SiOCH, modeled as methylated amorphous SiO2 with 2.8 Si-CH3 and 1.4 OH per nm², reaction O-H* + SiMe2(NMe2)2 → O-SiMe2(NMe2)* + HNMe2 (SiMe2(NMe2)2 = bis(dimethylamino)dimethylsilane), 1.45 nm² periodic slab, gas held at 10 Pa
functional: transition-state theory on rev-vdW-DF2//r2SCAN+rVV10
remark: this method missed its lab check on sticking probabilities; one patch of a glass that a learned potential made; the slab may have a lower form
base-10 logarithm of the per-site net rate in s⁻¹ at 150 °C, assuming no competing reactions: -1.3
base-10 logarithm of the per-site net rate in s⁻¹ at 250 °C, assuming no competing reactions: -1.6
base-10 logarithm of the per-site net rate in s⁻¹ at 350 °C, assuming no competing reactions: -1.9
base-10 logarithm of the per-site net rate in s⁻¹ at 450 °C, assuming no competing reactions: -2.0